When the neutral P self-interstitial in In5N2P3 [Cm] (30-atom cell, from the pure elements) is calculated with LDA (remark: doubtful: it includes the strain energy of another functional's geometry), the E_form is 2.0 eV. When ZrHf2Se3S3 [Cm] is calculated with r2SCAN (remark: doubtful), the electron band mass is 0.58 m₀. We ran vdW-DF2 on Mg substituting for Co in Heusler NbCo2Al (1 in 16) and found that its DOS near EF (about ±0.4 eV) is 0.510 states/eV per atom, its DOS spin polarization near EF is 6.54 %, its M_tot per cell is 14.95 μB and its highest spin moment of any atom is 1.082 μB. We ran PBEsol on the (110) face of Sc3Zn2Ga [P4/mmm] (4.7 Å film) and found that its DOS near EF (about ±0.2 eV) is 1.368 states/eV per atom. When CaAg2Ge2 [I4/mmm] is calculated with TM, the DOS near EF (about ±0.2 eV) is 0.298 states/eV per atom. We ran r2SCAN on Sr5Ag2In [Fmmm] and found that its lattice parameter along the a axis is 12.17 Å, its cell parameter along the b axis is 12.17 Å and its cell length c is 15.88 Å. When neutral Cu on the Al site in copper aluminate spinel (28-atom cell) is calculated with HSE06 (remark: doubtful: the run may have ended in a false, metastable or unconverged electronic or spin state), the M_tot per cell is 2 μB and the highest spin moment of any atom is 0.973 μB. We ran HSE06 on a neutral vacancy on the Cl sublattice (1-fold site) in potassium hexachloroniobate(IV) [P4/mnc] (36-atom cell) and found that its DOS near EF (about ±0.4 eV) is 0.344 states/eV per atom. When the (001) surface of MnFe4 [I4/mmm] (21.0 Å film) is calculated with PBEsol, the net magnetic moment μ is 2.0 Bohr magnetons per atom. When SrCu3 [R-3m] is calculated with PET-MAD-S 1.6 (machine-learned potential), the elastic stiffness constant C44 is 11.85 GPa and the Hill-averaged Poisson ratio is 0.305. We ran HSE06 on the neutral In self-interstitial in CuIn2Bi2 [C2/c] (30-atom cell) and found that its DOS near EF (about ±0.4 eV) is 0.343 states/eV per atom. When Y substituting for Sr in SrPd4Si [Pmma] (1 in 4) is calculated with r²SCAN+SOC, the substitutional energy is -0.9 eV. We ran DD-PBE0 on Cs3TeO4F [P-43m] and found that its calculated E_gap is 7.3 eV. When Sc6Al2O [Fm-3m] is calculated with HSE06, the bulk modulus K is 84 GPa. When Nb substituting for Ti in Ti2VMo2 [R-3m] (1 in 14) is calculated with PBEsol, the substitutional energy is 0.0 eV. We ran PBEsol on the (010) face of BeZnS2 [Pmn21] (7.2 Å film) and found that its electron affinity χ is 3.1 eV. When a neutral vacancy on the Ga sublattice (14-fold site) in CaNi4Ga8 [C2/m] (26-atom cell) is calculated with r2SCAN, the DOS near EF (about ±0.4 eV) is 0.388 states/eV per atom. We ran LDA on Te substituting for P in NiAs-type aluminium phosphide [P63/mmc] (1 in 18) and found that its DOS near EF (about ±0.4 eV) is 0.115 states/eV per atom. We ran HSE06+BSE on calcium molybdate [P4/nbm] and found that its lowest direct exciton binding energy is 1.591 eV, its E_opt (first bright exciton) is 3.640 eV and its refractive index at λ = 589 nm from the Bethe–Salpeter equation is 2.072. In the lab, CaMoO4 (powellite, tetragonal, I41/a) shows a refractive index of 1.974 (at 589 nm). We ran HSE06 on Pb substituting for Sn (11-fold site) in Pd2Sn [P-62m] (11.1% Pb) (remark: doubtful) and found that its DOS near EF (about ±0.4 eV) is 0.239 states/eV per atom. We ran PET-MAD-S 1.6 (machine-learned potential) on Hf6PtSe2 [P-62m] (remark: without LO-TO splitting) and found that its highest-frequency Γ mode without LO–TO splitting is 180 cm^-1. When the (110) face of RuZn4 [I4/m] (4.4 Å film) is calculated with r2SCAN, the nearest-neighbor distance averaged over all atoms is 2.528 Å, the vertical distance between the film's topmost and bottommost nuclei is 3.177 Å and the minimum atomic pair distance r_min is 2.488 Å. We ran BLYP on Co4GaSe8 [F-43m] (remark: doubtful: it includes the strain energy of another functional's geometry) and found that its formation enthalpy is -0.3 eV atom⁻¹. When Mg19AlPd8Cu4 [Cm] is calculated with rMS-RPBEl, the DOS near EF (about ±0.4 eV) is 0.332 states/eV per atom. When the (001) face of Mn2Fe [C2/m] (11.2 Å film) is calculated with PBEsol, the nearest-neighbor distance averaged over all atoms is 2.332 Å, the vertical distance between the film's topmost and bottommost nuclei is 9.439 Å and the minimum atomic pair distance r_min is 2.255 Å. We ran HSE06+D3(BJ) on a neutral Ca vacancy (site 1 of 2) in Ca3Sb2S4Te2 [C2/m] (33-atom cell) (remark: doubtful: the k-mesh, or the interpolation on it, may be too coarse) and found that its calculated widest band gap in the vicinity of the Fermi level is 1.451 eV. We ran r²SCAN+D3(BJ) on W2Se3Te [P1] and found that its lattice parameter along the a axis is 3.355 Å, its cell parameter along the b axis is 5.802 Å and its cell length c is 13.85 Å. We ran vdW-DF-cx on In2CdGa5Se6S2 [Cm] (middle pair) (remark: doubtful: it includes the strain energy of another functional's geometry) and found that its pair interaction energy E_int (negative values indicate attraction) is 0.193 eV. When a neutral Ni-on-Al antisite (4-fold site) in NiZn2Al6 [P31m] (27-atom cell) is calculated with HSE06, the DOS near EF (about ±0.4 eV) is 0.309 states/eV per atom. We ran r2SCAN on Pd4NiCuSn2 [Pmmm] and found that its lattice parameter along the a axis is 3.891 Å, its cell parameter along the b axis is 4.028 Å and its cell length c is 7.712 Å. We ran r²SCAN+rVV10 on the (110) face of Sc5Pd4Zn [P4/mmm] (4.6 Å film) (remark: doubtful: it includes the strain energy of another functional's geometry) and found that its E_surf is 1.5 J/m^2. When In substituting for Hg in Na2HgSnSe4 [I-4] (1 in 4) is calculated with r2SCAN, the lattice parameter along the a axis is 6.708 Å, the cell length c is 11.13 Å, the mean dopant-site bond length (CN = 4) is 2.607 Å and the change in average atomic volume is 1.415 %.